DFT results

amorphous InGaZnO4 (cooled at 3 K/ps), In atom (neighbours O at 2.05, 2.15, 2.21, 2.23 and 2.56 Å; nearest metal Zn at 3.14 Å; 1.99 Å from the defect) with the most spin in its sphere at an O vacancy (charge +1; the missing O was bonded to 2 In and 1 Zn; nearest metals Zn at 1.9 Å, In at 2.0 Å, In at 2.0 Å, Ga at 3.3 Å and Zn at 3.6 Å)
functional: r²SCAN
remark: not checked against measurements; a learned potential made the glass; this method's Ga and In couplings were 30 to 70% too small in two measured radicals; the isotropic part lacks core polarization; this form is never the stable one in HSE06
isotropic ¹¹⁵In hyperfine coupling: 1416 MHz
principal ¹¹⁵In hyperfine value (smallest in size): 1376 MHz
principal ¹¹⁵In hyperfine value (middle in size): 1380 MHz
principal ¹¹⁵In hyperfine value (largest in size): 1494 MHz

Ti–Cr pair (neutral atoms, isolated), lowest electronic state found, relative to the separate atoms
functional: scalar-relativistic LDA
remark: not checked against measurements
interaction energy (1.1 Å apart): 25.67 eV
interaction energy (1.2 Å apart): 12.03 eV
interaction energy (1.3 Å apart): 4.072 eV
interaction energy (1.4 Å apart): -0.322 eV
interaction energy (1.5 Å apart): -2.617 eV
interaction energy (1.6 Å apart): -3.460 eV

amorphous In-Ga-Zn oxide (In:Ga:Zn = 3:1:1), In atom (bonded to 5 O; to 6 O without the defect; 2.52 Å from the defect) at an O vacancy (charge 0; the missing O was bonded to 2 In, 1 Ga and 1 Zn; nearest metals In at 1.4 Å, Ga at 1.7 Å, Zn at 2.5 Å, In at 2.5 Å and In at 3.7 Å)
functional: r²SCAN
remark: such values missed their lab check, which had only other elements; a learned potential made the glass
quadrupole coupling C_Q of ¹¹⁵In: -101 MHz
field-gradient asymmetry η: 0.80

gaseous CoOF, name: fluorooxocobalt
functional: PBE0-D3(BJ)//ωB97X-D3(BJ)
remark: the triplet is spin-contaminated, so the true gap may differ much
electronic energy of the triplet relative to the quintet: 0.59 eV

Hf0.5Zr0.5O2 in the tetragonal P42/nmc phase with 6.25% germanium and 6.25% titanium substitution on the cation sublattice, stress-free, one quasi-random Hf14Zr14Ge2Ti2O64 cell
functional: r²SCAN
remark: the same calculation in r2SCAN+rVV10 missed its lab check; the tetragonal cell is distorted, and is tetragonal only on average; the cell is held, and may deform if free; functionals disagree widely
mean static permittivity (at fixed strain): 44.9
lowest principal static permittivity (at fixed strain): 18.1
middle principal static permittivity (at fixed strain): 52.3
highest principal static permittivity (at fixed strain): 64.3

YRuSi (space group Pnma), r2SCAN structure, axes b < a < c
functional: HSE06 + Boltzmann transport with a constant mean free path
remark: not checked against measurements
transverse orbital magnetoresistance Δρ/ρ (averaged over three axes, with field times mean free path at 100 T nm): 1.3 %
transverse orbital magnetoresistance Δρ/ρ (averaged over three axes, with field times mean free path at 1000 T nm): 41 %
longitudinal orbital magnetoresistance Δρ/ρ (averaged over three axes, with field times mean free path at 100 T nm): 0.47 %
longitudinal orbital magnetoresistance Δρ/ρ (averaged over three axes, with field times mean free path at 1000 T nm): 11 %

amorphous SiO2 surface at a coverage of 4.1 OH per nm², C atom (in a molecule with no bond to the surface; bonded to 3 H and C; C-C 1.52 Å) of intact adsorbed (2,4-dimethylpentadienyl)(ethylcyclopentadienyl)ruthenium, coverage 0.69 per nm²
functional: HSE06 ΔSCF on r²SCAN+rVV10 geometries
remark: its lab check passed, but had no case like this; one small patch, and a learned potential made the glass; the surface is metastable, as it has a lower form
core-level C 1s binding energy (from the vacuum level of the adsorbate-free surface, calibrated to one measured line): 289.84 eV

Cu (space group Fm-3m), Cl-Cl pair (Cl on Cu's site), 108-site supercell, 3.19 Å apart, on lattice sites 3.57 Å apart, sharing 4 host neighbours
functional: r²SCAN
remark: this method missed its lab check on indium's pairs in Cu and Ag; the interaction reaches far, so further shells and periodic images may matter
binding energy (positive if they attract): 0.355 eV

an extra In atom in amorphous sp²-bonded BN, charge +2, Fermi level at mid-gap, mean over cells' lowest sites
functional: HSE06 on r²SCAN geometries
remark: not checked against measurements; the glass is a bond-switching model; the glass settled further in some cells; charge or spin leaves the guest in some cells
solution energy (against a free In atom): -0.26 eV

the reaction Ir(EtCp)(cod)* → Ir(cyclo[C(CHCH3)CHCHCHCH])(cod)* + H* on Ir(211), cod: 1,5-cyclooctadiene
functional: rev-vdW-DF2
remark: this method puts whole depositions too far uphill
reaction energy (each species adsorbed separately): -0.94 eV

bare W(110) surface, bis(ethylcyclopentadienyl)ruthenium adsorbed on a full inhibitor layer of pyridine (bound by pyridine → C5H4N* + ½ H2; 4.7 per nm²), 1.48 nm² cell
functional: r²SCAN+rVV10
remark: not checked against measurements
molecular adsorption energy (negative if bound): -0.77 eV

a bilayer of α-In2Se3-type Ga2Se3 (fourfold side up) on α-In2Se3-type Ga2Se3 (fourfold side down) in AbBcA BcAaB stacking, sites lettered from the bottom, anions in capitals
functional: r²SCAN+rVV10
remark: not checked against measurements
valence band maximum relative to the vacuum above (at 0.32 of the way from Γ to M): -5.063 eV
share of the valence band maximum on layer 1 from the bottom: 50 %
share of the valence band maximum on layer 2 from the bottom: 50 %
conduction band minimum relative to the vacuum above (at Γ): -3.749 eV
share of the conduction band minimum on layer 1 from the bottom: 50 %
share of the conduction band minimum on layer 2 from the bottom: 50 %